PbZnTe2 [R3m, #160], temperature: 600, bands: hse06, carriers: holes, doping: 19 | r2SCAN's bands fitted to HSE06's (with spin-orbit coupling) | band gap of the bands used, in HSE06 with spin-orbit coupling 0.98 eV
AuSbTe [C2/c, #15], temperature: 600, bands: hse06, carriers: holes, doping: 19 | r2SCAN's bands fitted to HSE06's (with spin-orbit coupling) | band gap of the bands used, in HSE06 with spin-orbit coupling 0.38 eV
BiThNSe2 [P4/nmm, #129], temperature: 600, bands: hse06, carriers: electrons, doping: 19 | r2SCAN's bands fitted to HSE06's (with spin-orbit coupling) | band gap of the bands used, in HSE06 with spin-orbit coupling 0.31 eV
antiperovskite Na3HTe, temperature: 900, bands: hse06, carriers: holes, doping: 19 | r2SCAN's bands fitted to HSE06's (with spin-orbit coupling) | band gap of the bands used, in HSE06 with spin-orbit coupling 3.49 eV
BiO2 [C2/c, #15] | r2SCAN's bands fitted to HSE06's (with spin-orbit coupling) | band gap of the bands used, in HSE06 with spin-orbit coupling 2.33 eV
ordered TlIn0.5Ga0.5Te2 [P4_2/mcm, #132] | r2SCAN's bands fitted to HSE06's (with spin-orbit coupling) | band gap of the bands used, in HSE06 with spin-orbit coupling 0.77 eV
AlSiP3 [Pnma, #62], temperature: 600, bands: hse06, carriers: electrons, doping: 19 | r2SCAN's bands fitted to HSE06's (with spin-orbit coupling) | band gap of the bands used, in HSE06 with spin-orbit coupling 0.87 eV
Cs4HgGa12Sb6P4 [I-43m, #217], temperature: 900, bands: hse06, carriers: electrons, doping: 19 | r2SCAN's bands fitted to HSE06's (with spin-orbit coupling) | band gap of the bands used, in HSE06 with spin-orbit coupling 1.35 eV
ordered Mg0.25Cd0.5Zn0.25Sb [Pc, #7], temperature: 600, bands: hse06, carriers: holes, doping: 19 | r2SCAN's bands fitted to HSE06's (with spin-orbit coupling) | band gap of the bands used, in HSE06 with spin-orbit coupling 0.67 eV
Pb7Bi4Te11Se2 [C2/m, #12] | r2SCAN's bands fitted to HSE06's (with spin-orbit coupling) | band gap of the bands used, in HSE06 with spin-orbit coupling 0.13 eV
In2SiTe [I-42d, #122], temperature: 300, bands: hse06, carriers: electrons, doping: 19 | r2SCAN's bands fitted to HSE06's (with spin-orbit coupling) | band gap of the bands used, in HSE06 with spin-orbit coupling 0.98 eV
Na2MgSn [P6_3/mmc, #194], temperature: 600, bands: hse06, carriers: holes, doping: 19 | r2SCAN's bands fitted to HSE06's (with spin-orbit coupling) | band gap of the bands used, in HSE06 with spin-orbit coupling 0.12 eV